Formula  Symmetry  Case  Method  Remark  Result
beta-Ga2O3  C2/m  C on O's site next to Ca on Ga's site, charge 0, spin 1/2, on the O site with 3 Ga at a mean 1.91 Å and the Ga site with 6 O at a mean 2.00 Å, about C1 symmetry, nucleus: O with 3 Ga at 1.84 to 1.91 Å, 2.93 Å from the atom with the most spin  r2SCAN on HSE06 geometries  in a test radical the isotropic part was over 25% off the all-electron value  ¹⁷O A_iso -21.5 MHz; anisotropic part b of the ¹⁷O hyperfine interaction (A∥ = a_iso + 2b) -4.67 MHz
pristine (0001) facet of β-phase Si3N4  -  N atom (bonded to 2 C and Si) of intact adsorbed SiH(NMe2)3, areal coverage of 0.67 per square nanometer  PBEsol ΔSCF on r2SCAN+rVV10 geometries  its lab check passed, but had no case like this; the surface is metastable, as it has a lower form; at best metastable, as a reacted form is lower  N 1s binding energy (referenced to the vacuum level of the adsorbate-free surface, calibrated to one measured line) 404.91 eV; N 1s relative binding energy (substrate line set to zero) 2.10 eV
Si diffusion along the coincidence interface of Ir(111) with Si-terminated 3C-SiC(111)  -  lattices matched 4:3 by surface cells, in-plane rotation 30°, SiC lattice strained to fit by 1.9% and 1.9%  PBEsol  the same calculation in r2SCAN missed its lab check; an idealized interface  segregation energy from the Ir lattice interior, most stable bulk site as reference (negative = stable segregation) -0.48 eV
N_O point defect close to the interface of amorphous SiO2 on amorphous InGaZnO4  -  2.5 Å into the amorphous InGaZnO4 from interface 1, at a site bonded to 1 Ga + 1 In + 1 Zn, Fermi level at the VBM of amorphous InGaZnO4, against N2 molecules and O2 molecules  HISS  one site in one model; includes a wider rearrangement of the stack; not converged with the cell's size; an unsure charge correction; its depth differs with its charge; not checked against measurements  formation energy of the defect with charge q = +5 -6.39 eV
α-Al2O3  R-3c  point defect Cu_i, N↑ − N↓ equivalent to 2 μB at q = +3 and 1 μB at q = +2  DD-r2SCAN  such values missed their lab check  vertical optical emission energy, conduction band to defect, charge +3 before capture 7.05 eV; vertical excitation energy from the defect level to the CBM, initial charge state +2 9.76 eV; vertical emission energy for radiative capture of a hole by the defect in charge state +2 0.39 eV; vertical photoionization energy for hole emission from charge state +3 3.10 eV
α-cristobalite SiO2(101) with 4.9 single silanols per nm²  -  reaction O-SiHCl2* + N2O → O-SiCl2(OH)* + N2 (oxidant's insertion; following O-H* + SiHCl3 → O-SiHCl2* + HCl; the grafted Si is bonded to one O of the surface), 1.63 nm² cell  HSE06-D3(BJ)//r2SCAN+rVV10 with a CCSD(T) cluster correction  not checked against measurements  reactant adsorption energy (negative if bound) -0.26 eV; E(separated products) − E(separated reactants) -4.43 eV; reaction energy from isolated reactants to adsorbed products (before desorption) -4.55 eV; volatile by-product desorption energy 0.12 eV
glassy La2Si2O7  -  reaction Si-O + CH3OH → Si-OCH3 + H-O of one molecule with one Si-O bond, at one 1.62 Å bond chosen for a low-energy saddle point, where the Si under attack has 4 O neighbours and the leaving O has 1 Si and 2 La, its other bonds lying at 85° and 125° to this one  transition-state theory on r2SCAN+rVV10  not checked against measurements; a learned potential made the glass; other bonds change too; the search is unsure in glasses with a metal; includes the molecule's move from another atom, where it may react more easily; rough, as the saddle's unstable mode wasn't resolved; no tunnelling or back reaction  log10 of the reaction rate constant k in s⁻¹ at 400 °C, starting from the molecular precursor state beside the bond 5.2; log10 of the reaction rate constant k in s⁻¹ at 900 °C, starting from the molecular precursor state beside the bond 8.5
H-saturated Si(100)-2×1 (two H per dimer, one on each Si)  -  reaction Si-H* + SiH3(NMe2) → Si-SiH3* + HNMe2 (ligand exchange on a hydrogen-ended surface), in-plane supercell area of 1.18 nm²  r2SCAN+rVV10  -  change in outward dipole moment per cell from the initial surface to the transition state 0.91 e Å; Hirshfeld charge on the reacting H atom in the transition state 0.07 e; Hirshfeld charge on the reacting N atom in the transition state -0.05 e; outward dipole of the supercell after the reaction and removal of any gaseous by-product, minus that of the pre-reaction surface 0.00 e Å